Ir(CH3NC(CH2)NCH3)(CO)2 adsorbed on Si-terminated IrSi(011) (axes b < a < c)
functional: rev-vdW-DF2
q_ads (Bader): -1.38 e
work-function difference between the surface with and without the adsorbate, one adsorbate per 1.57 nm²: -0.27 eV
upper end of the adsorbate's harmonic vibrational spectrum: 3073 cm⁻¹

amorphous InGaZnO4 of low density (5.24 g/cm³), Zn atom (bonded to 4 O at 1.91 to 2.22 Å), defect-free, quenched sample 6
functional: LAK on r2SCAN geometries
remark: such values missed their lab check; a learned potential made the glass
⁶⁷Zn quadrupolar coupling constant C_Q: 27.1 MHz

clean Mo(110), reaction Mo(NMe2)4 → C8H23MoN4* + H* (by C-H scission; Mo(NMe2)4 = tetrakis(dimethylamido)molybdenum) at a full inhibitor layer of butanethiol (bound by BuSH → C4H9S* + ½ H2; 5.9 per nm²), less one molecule per cell,, 1.54 nm² supercell
functional: optB88-vdW//r2SCAN+rVV10
remark: not checked against measurements; a higher saddle may lie on the way; an unconfirmed saddle
saddle-point energy relative to the isolated reactants: 2.81 eV
TS energy on the inhibited surface relative to that on the uninhibited surface, each at its best site: 6.22 eV

Ru(C2H4)(ads) on Ru(10-11)
functional: RPBE//rev-vdW-DF2
remark: the same calculation in rev-vdW-DF2 missed its lab check
formation energy (reference species: Ru(s), CH4(g), H2(g)): 2.10 eV

(110)-oriented CuI surface, reaction Cu* + CO(g) → Cu(CO)* at a top Cu atom (originally bonded to 3 I), 1.52 nm² surface cell
functional: HSE06-D3(BJ)//r2SCAN+rVV10
remark: not checked against measurements
energy change on ligand uptake: -0.72 eV

clean Co(0001), O atom (bonded to H and C; donating an H bond to O) of intact adsorbed acetylacetone (enol), areal coverage of 1.19 per square nanometer
functional: r2SCAN ΔSCF on r2SCAN+rVV10 geometries
remark: its lab check passed, but had no case like this
O 1s core-level binding energy relative to EF (calibrated against one experimental peak): 532.31 eV

amorphous Ta2O5 with 4.7×10¹⁴ OH/cm², reaction O-[C3H9Si]* + MoO2Cl2 → O-MoOCl2(O[C3H9Si])* at a full inhibitor layer of (dimethylamino)trimethylsilane (bound by SiMe3(NMe2) + H* → SiC3H9* + C2H7N; 3.9 per nm²), 1.27 nm² supercell, gas pressure 10 Pa
functional: transition-state theory on optB88-vdW//r2SCAN+rVV10
remark: not checked against measurements; one patch of a glass that a learned potential made; the product can fall back, so it assumes a further step that takes 1 s; the slab has a lower form; with estimated vibrations
log10(net TOF / s⁻¹) at 250 °C, without competing reactions: -20.3
log10(net TOF / s⁻¹) at 400 °C, without competing reactions: -17.6
log10(net TOF / s⁻¹) at 550 °C, without competing reactions: -17.1

gas-phase ion-pair formation e⁻ + Ru(CO)4(NMe3) → Ru(CO)3(NMe3)⁻ + CO⁺ + e⁻
functional: B2GP-PLYP-D3(BJ)//ωB97X-D3(BJ)
remark: not checked against measurements
thermochemical onset at 0 K: 14.41 eV